Computed values

crystal; case; functional; remark; result
a free-standing (-101) film of 8 cation layers cut from monoclinic (P21/c) HfO2; with 1 NH3 taken up on each face per 35 Å² cell; r²SCAN+rVV10; "not checked against measurements; sensitive to the arrangement of H"; "mean bond length of NH2 bound to 1 cation (at the face with the higher vacuum level) 2.05 Å; mean Bader charge of NH2 bound to 1 cation (at the face with the higher vacuum level) -0.60 e; mean bond length of O bound to 3 cations (at the face with the higher vacuum level) 2.09 Å; mean Bader charge of O bound to 3 cations (at the face with the higher vacuum level) -1.31 e; mean bond length of OH bound to 2 cations (at the face with the higher vacuum level) 2.19 Å; mean Bader charge of OH bound to 2 cations (at the face with the higher vacuum level) -0.68 e"
T-phase (P42/nmc) Hf₀.₅Zr₀.₅O₂ (101) film with 5 layers of metal ions and vacuum on both sides; 3 NH₃ adsorbed on each side of the slab per 45 Å² cell, Hf and Zr on alternating planes, indexed to a 3.6 × 3.6 × 5.2 Å bulk cell; r²SCAN+rVV10; "not checked against measurements; it may have no barrier to the lower form; some molecules are loosely bound and turn easily; sensitive to the arrangement of H; only metastable"; "mean bond length of NH2 bound to 1 cation (at the face with the lower vacuum level) 2.19 Å; mean Bader charge of NH2 bound to 1 cation (at the face with the lower vacuum level) -0.64 e; mean bond length of NH3 bound to 1 cation (at the face with the lower vacuum level) 2.41 Å; mean Bader charge of NH3 bound to 1 cation (at the face with the lower vacuum level) 0.04 e; mean bond length of O bound to 2 cations (at the face with the lower vacuum level) 2.01 Å; mean Bader charge of O bound to 2 cations (at the face with the lower vacuum level) -1.29 e"